Simulation summary

According to r2SCAN, an O atom (bonded to 2 In and 1 Ga; 3.93 Å from the defect) at interstitial H (charge +1; as a hydroxyl; nearest metals Zn at 2.3 Å, Zn at 2.3 Å, Zn at 2.5 Å, In at 2.6 Å and Ga at 2.9 Å) in amorphous InGaZnO4 (remark: not checked against measurements; a learned potential made the glass; without the cell's charged background, about 0.2 eV higher per unit of positive charge; with the core hole its sign may differ) has an initial-state O 1s core-level shift (CLS) from the mean O binding energy in the defect-free film of -0.23 eV and an initial-state oxygen 1s core-electron binding energy minus that of the same atom without the defect of 0.10 eV.